Calculated properties

Crystal & Symmetry & Functional & σ_abs/V for a small spherical nanoparticle in water at λ = 400–700 nm [μm²/μm³] & σ_abs/V for a small spherical nanoparticle in water at λ = 700–1350 nm [μm²/μm³] \\
\hline
YScB4 & #71 & r2SCAN & 15 & 14 \\
TiCu2Zn & P4/mmm & r2SCAN & 20 & 5.8 \\
Ca2YZn4Ge4 & #71 & r2SCAN & 10 & 7.2 \\
VMnB & P-62m & r2SCAN & 7.3 & 1.8 \\
SrRuCuGe2 & #119 & r2SCAN & 19 & 8.7 \\
Sr3Au3Zn8 & #12 & r2SCAN & 20 & 3.9 \\
Sc4In3Ge & #25 & r2SCAN & 18 & 8.0 \\
Y8CO4N3 & #166 & r2SCAN & 26 & 29 \\
Rh2Ir2Pt & P-3m1 & r2SCAN & 7.7 & 1.8 \\
KBaAg2Te4 & #107 & r2SCAN+rVV10 & 19 & 11 \\
Ta2V4Si3C3 & #15 & r2SCAN & 14 & 5.3 \\
Cu3Au2Si & Cm & r2SCAN & 19 & 3.6 \\
FeRuPtGa & #216 & r2SCAN & 9.9 & 4.4 \\
K2RhBr2Cl4 & #139 & r2SCAN+rVV10 & 4.7 & 1.3 \\
Ca4TlPb3 & #123 & r2SCAN & 37 & 2.4 \\
Zr3Ni2 & P4/mbm & r2SCAN & 16 & 4.0 \\
Mg2Pd5Ag & #55 & r2SCAN & 19 & 6.8 \\
Ta6W & C2/m & r2SCAN & 16 & 5.3 \\
cubic double perovskite Sr2YIrO6 & - & r2SCAN & 8.1 & 2.4 \\
RaGa2 & #191 & r2SCAN & 14 & 7.6 \\
TiPd5In2 & #139 & r2SCAN & 11 & 3.3 \\
Sc2CO & R-3m & r2SCAN & 14 & 4.0 \\
SrPtGaAl2 & #107 & r2SCAN & 20 & 4.6 \\
Sc2Ru3Sn & #65 & r2SCAN & 11 & 8.9 \\